At the DFT (PBEsol) level, a (11-20)-oriented trigonal AsIn3PSb surface in P3m1 (t_film = 6.5 Å) shows an average nearest-neighbor distance of 2.613 Å, a separation of the film's two opposite outermost atomic planes of 5.236 Å and a minimum interatomic distance of 2.514 Å.

According to PBE0@PBE, a 2D form of HSi3 (bromine replacing the outermost hydrogen) has a conduction band minimum below the vacuum level of 3.9 eV.

At the PBEsol+U level, a neutral F vacancy (site 1 of 3) in MnFe3F8 in Cmmm (24-atom cell) (remark: not the ground state) shows a net spin magnetic moment per cell of 33 μB and a highest spin magnetic moment among all atomic sites of 4.676 μB.

According to LAK, a neutral In antisite on the Ga site (In_Ga) (site 2 of 2) in monoclinic Al3Ga2InN6 in Cm (36-atom supercell) has a theoretical maximum gap around the Fermi energy of 2.761 eV and a theoretical electronic gap between occupied and empty levels of 2.761 eV.

At the PBE+D3 level, a neutral missing Li atom (v_Li) (next to 1 Bi, 10 Li and 3 Sb) in rhombohedral BiLi6Sb in R-3m (-0.5% biaxial strain in the (0001) plane (cubic {111}), 32-atom supercell, referenced to the pure elements) (remark: doubtful: it includes the strain energy of another functional's geometry) shows an energy of formation of 1.0 eV.

According to HSE03, Sb substituting for S (Sb_S) (next to 1 Mg and 3 Zn) in trigonal Mg2S3SeZn2 in P3m1 (+1.6% biaxial strain in the (0001) plane (indexed on the ordered cell), 8.33% Sb doping) (remark: doubtful) has a net spin magnetic moment per cell of 0.000 μB and a highest spin magnetic moment among all atomic sites of 0.000 μB.

At the DFT (PBEsol) level, monoclinic hafnium orthosilicate in P2 shows a theoretical density of 4.549 g cm⁻³, an average nearest-neighbor distance of 1.709 Å, a lattice parameter along the a axis of 5.580 Å, a lattice parameter b of 5.762 Å, a unit-cell edge length c of 9.345 Å and a lattice angle β of the conventional cell of 99.55 deg. Measurements on HfSiO4 (hafnon, zircon type, I41/amd) find a density of 7 g/cm³.

At the r²SCAN+rVV10 level, As substituting for Si in MnP-type NiSi in Pnma (25% As) shows a N(E) within ~0.4 eV of EF of 0.347 states/eV per atom.

According to B3LYP+D3(BJ), a (100)-oriented monoclinic InN5Sc4 surface in C2/m (t_film = 18.4 Å) has a conduction band minimum below the vacuum level of 3.0 eV.

According to WC, a (111)-oriented L12 AuCu3 surface in Pm-3m (t_film = 4.3 Å) has a surface energy γ of 1.7 J m⁻².

According to r2SCAN meta-GGA, Sr2CuO4 in I4/mmm (remark: doubtful: it includes the strain energy of another functional's geometry) has an E_form of -2.0 eV atom⁻¹.

At the DFT (PBEsol) level, monoclinic Co3GeNiSi in Pm shows a N(E) within ~0.4 eV of EF of 0.916 states/eV per atom, a spin polarisation in the vicinity of the Fermi level of -17.14 %, a highest spin magnetic moment among all atomic sites of 0.515 μB and a ΔE_mix vs. Pm Co3NiGe2 and Pm Co3NiSi2 of 6.966 meV/atom.

At the r2SCAN meta-GGA level, a (110)-oriented 3C-carborundum surface (15.5 Å film with H-terminated surfaces) shows a conduction band minimum below the vacuum level of 3.2 eV.

At the r2SCAN meta-GGA level, a neutral Ga antisite on the Al site (Ga_Al) in rhombohedral AlGaO3 in R3c (40-atom cell, chemical potentials of the pure elements) shows an energy of formation of 3.2 eV.

According to PBE+D3(BJ), a 2D form of CdI2-type hafnium disulphide (layer count 3) has a conduction band minimum below the vacuum level of 5.2 eV.

At the DFT-LDA level, a sheet of SnSSe shows a conduction band minimum below the vacuum level of 5.6 eV.

At the DFT (PBEsol) level, tetragonal AlAs4In4Sb in I-4 shows a volume of 28 Å³/atom.

At the DFT (PBEsol) level, N substituting for O (N_O) (next to 2 Ge and 1 Si) in orthorhombic GeO4Si in Cmmm (biaxial ε∥ = -1% on (001) ≡ {001}_tet, 12.5% N) (remark: doubtful) shows a highest spin magnetic moment among all atomic sites of 0.535 μB.

According to LAK, cubic Au2CaCd in Fm-3m has a N(E) within ~0.4 eV of EF of 0.353 states/eV per atom.

According to DFT (PBE), monoclinic BiSbSc2Se2Te4 in Pm has a ΔE_mix vs. P1 BiSb3Se2Te4 and P1 BiSc3Se2Te4 of 18.16 meV/atom.

According to DFT-LDA, a 2D form of orthorhombic Br2CoCrS2 in Pmm2 (1 layer thick) has a highest spin magnetic moment among all atomic sites of 2.700 μB.

According to DFT (PBE), a 2D form of Pt2S5Se3Sn2 has a mixing enthalpy ΔH_mix with respect to SnPtS4 and SnPtSe4 in the same 2D structure of 16.40 meV/atom.

At the AM05 level, orthorhombic CoFe3NiPd in Amm2 shows a net magnetic moment μ of 1.7 μB/atom.

At the r²SCAN0 level, CaMgNi4O8 in I-4 shows a net magnetic moment μ of 0.3 μB/atom.